Formula	Space group	Case	Method	Remark	Calculated band-gap energy [eV]
Mn3Sc2Zn4	Fmmm	-	HSE	-	0.0
TiCo3Al2	P4/mmm	-	TM	-	0.0
vacancy-ordered double perovskite rubidium hexabromopalladate(IV)	-	(110) surface plane, 3.6 Å thick layer	HISS	-	2.7
AlInTe3	Cc	-	HSE	-	1.6
AcAs2Li3	C2/m	-	r²SCAN+D3(BJ)-ATM	-	0.9
AuAlS2	P2/c	-	HSE03	-	1.1
Al12Cr	-	(001) surface slab, ~8 Å thick	HSEsol	-	0.0
Ca3In3Sn2(001) surface	Cmcm	16.3 Å thick layer	GGA-PBEsol	-	0.0
PtSrZn	-	(10-10) surface slab, about 12 Å thick, orientation given in the ordered crystal's axes, with calcium in place of the outermost strontium	r²SCAN	-	0.0
Sr3STeSe	P2/m	-	HSE	-	2.7
Cd5Se6Zn(10-10) surface	P31m	19.1 Å thick layer	HSE	-	2.0
O6SbTeTl(11-20) surface	P312	5.3 Å thick layer	HISS	-	4.0
ordered Ti2Si0.5Ge0.5WC4	Cm	-	HSE	-	0.0
Ag2AsS4Tl(010) surface	I222	16.9 Å thick layer	GGA-PBEsol	doubtful: the cells may differ in a second way, such as a distortion that only some of them made, so their differences needn't come from the stated change	0.6
ordered Si0.75Ge0.25	Fmm2	-	PBE0	-	1.4
Al4O10SiZr	Amm2	-	HSE	-	6.3
TiNi2Si6	P-3m1	-	GGA-PBEsol	-	0.0
CdPb4S5	Immm	-	LDA	-	0.5
F2O2Rb(010) surface	C2/m	8.8 Å thick layer	HSE	-	1.9
FrLuS2	P63/mmc	(11-20) surface, 6.0 Å film	HSE12	-	2.9
ordered GaTe0.625Se0.125S0.25	Pm	-	evGW@r²SCAN	-	1.6
BaGa	P63/mmc	-	HSE	-	0.0
Co4FePt(10-10) surface	P6/mmm	3.5 Å thick layer	HSE	-	0.0
CrN2Nb2Ru	P4mm	-	GGA-PBEsol	-	0.0
Ga2Ge4Ir4Sr(001) surface	I-42m	8.9 Å thick layer	HSE	-	0.0
BNi6Y2(111) surface	Fm-3m	4.5 Å thick layer	WC	-	0.0
AuGeP2(110) surface	I-42d	3.9 Å thick layer	r²SCAN+SOC	-	0.0
BaIr4Si4(001) surface	I4/m	8.2 Å thick layer	LDA	-	0.0
IrSr2	Fm-3m	-	r²SCAN+D3(BJ)-ATM	-	0.0
BaSrCu2Si2	P-3m1	(11-20) surface, 6.1 Å film	GGA-PBEsol	-	0.0
ordered Ba3.5Sr0.5PbTe5	Amm2	-	HSE12s	-	1.9
Y4Ir2Pd	R-3m	(10-11) surface, 12.3 Å film	HSE	-	0.0